When a neutral Pd vacancy defect in Pd-Ag-Cu compound Pd2AgCu5 (I4/mmm) (32-atom cell, from the pure elements) is calculated with DFT-r2SCAN, the E_f is 1.7 eV.
We ran DFT-PBEsol on a neutral K vacancy defect (site 2 of 2) in CoK3N6O12 (Fm-3) (44-atom cell, from the pure elements) and found that its E_f is 4.7 eV.
When a neutral Y-on-Sc antisite defect in yttrium scandium indium nitride (YSc2InN) (P4/mmm) (30-atom cell, from the pure elements) is calculated with DFT-r2SCAN, the E_f is 0.3 eV.
When a neutral Au-on-Zr antisite defect in Zr-Rh-Au-Al compound Zr3Rh2AuAl3 (P-62m) (27-atom cell, from the pure elements) is calculated with WC (remark: doubtful: it includes the strain energy of another functional's geometry), the E_f is 1.6 eV.
When a neutral Ga vacancy (site 3 of 7) in Ga7NP2As4 (P1) (28-atom cell, from the pure elements) is calculated with r2SCAN+D3(BJ)-ATM, the E_f is 3.8 eV.
When a neutral In-on-Al antisite defect (next to 4 P) in Al3As4In3P2 (P3m1) (48-atom cell, from the pure elements) is calculated with DFT-r2SCAN, the E_f is 0.5 eV.
When a neutral Li interstitial in CdPb5S3Se3 (Pmm2) (24-atom cell, from the pure elements) is calculated with vdW-DF3-opt2, the E_f is -0.3 eV.
We ran PET-OMat-S (machine-learned potential) on a neutral Zn-on-Te antisite defect (site 2 of 3) in HgS3Te3Zn5 (P3m1) (36-atom cell, from the pure elements) and found that its E_f is 2.9 eV.
We ran DFT-r2SCAN on a neutral Sc-on-In antisite (site 3 of 3) in Sc2In3Ga3N8 (P3m1) (48-atom cell, from the pure elements) and found that its E_f is -3.7 eV.
When a neutral C vacancy defect in CMo3N3Ta (P3m1) (32-atom cell, from the pure elements) is calculated with DFT-r2SCAN, the E_f is 2.2 eV.
We ran SevenNet-0 (machine-learned potential) on a neutral N interstitial in hafnium oxide (Hf4O) (R-3) (30-atom cell, O-rich) and found that its E_f is -3.4 eV.
When a neutral As vacancy defect (site 6 of 7) in gallium aluminum arsenide (Ga3Al4As7) (Cm) (28-atom cell, from the pure elements) is calculated with r2SCAN+D3(BJ)-ATM (remark: doubtful: it includes the strain energy of another functional's geometry), the E_f is 4.3 eV.
When a neutral Cu vacancy defect (site 2 of 3) in Zr-Cu-Zn compound ZrCu9Zn2 (C2/m) (36-atom cell, from the pure elements) is calculated with DFT-HSE06 (remark: doubtful: it includes the strain energy of another functional's geometry), the E_f is 0.8 eV.
We ran r2SCAN+SOC on a neutral Cu vacancy in PdCu2 (I4/mmm) (27-atom cell, Pd-rich) and found that its E_f is 0.9 eV.
When a neutral O interstitial in zirconium tin sulfide (ZrSnS4) (C2/m) (36-atom cell, from the pure elements) is calculated with r2SCAN+D3(BJ), the E_f is -0.9 eV.
We ran PET-OMAD-S (machine-learned potential) on a neutral Pt-on-Ir antisite defect in Mg-Ir-Pt-In compound Mg3Ir2PtIn3 (P-62m) (27-atom cell, from the pure elements) and found that its E_f is -0.8 eV.
When a neutral Tl-on-Bi antisite defect in scandium thallium bismuth selenide (ScTl2BiSe4) (P2/m) (32-atom cell, from the pure elements) is calculated with DFT (LDA) (remark: doubtful: it includes the strain energy of another functional's geometry), the E_f is 1.0 eV.
We ran SG4 on a neutral As vacancy defect (site 5 of 5) in AlAs5In6Sb2 (P1) (28-atom cell, from the pure elements) (remark: doubtful: it includes the strain energy of another functional's geometry) and found that its E_f is 2.1 eV.
We ran DFT-r2SCAN on a neutral P-on-Sb antisite defect in La4P2SbSe (P2/m) (32-atom cell, from the pure elements) and found that its E_f is -0.7 eV.
When a neutral Sn interstitial in PbTi2SnO6 (Amm2) (30-atom cell, from the pure elements) is calculated with N12 (remark: doubtful: it includes the strain energy of another functional's geometry), the E_f is 5.3 eV.
We ran OFR2 on a neutral Si vacancy defect (site 4 of 4) in C8NbSi4Zr3 (Pm) (32-atom cell, from the pure elements) (remark: doubtful: it includes the strain energy of another functional's geometry) and found that its E_f is 3.6 eV.
When a neutral Sn self-interstitial in Mg-Zr-Sn compound MgZr6Sn (P-6m2) (24-atom cell, from the pure elements) is calculated with MACE-MPA-0 (machine-learned potential), the E_f is 1.6 eV.
We ran mBEEF on a neutral Fe vacancy in FeIrO4 (I41md) (24-atom cell, from the pure elements) (remark: doubtful: it includes the strain energy of another functional's geometry) and found that its E_f is 5.5 eV.
We ran rVV10 on a neutral Se vacancy defect (next to 1 Hf and 2 Zr) in ordered Hf0.75Zr0.25SSe (P2/m) (24-atom cell, from the pure elements) and found that its E_f is 3.4 eV.